First-principles data

Crystal, System, Theory, Remark, "Binding energy of the Ta 4f7/2 photoemission line (zero at the Fermi level, calibrated using one measured line) [eV]", Ta 4f7/2 binding energy shift relative to the substrate peak [eV]
bare Ta(110), "surface Ta atom (bonded to H and 10 Ta, and to As of the adsorbate; 0.1 Å above the adsorbate-free surface's top heavy atom; one of 2 alike) beside reacted AsH3 (split into As (on Ta) and 3 × H (on Ta)), coverage 0.81 per nm²", PBEsol ΔSCF on r²SCAN+rVV10 geometries, "its lab check passed, but had no case like this; other products may be lower", 21.94, 0.37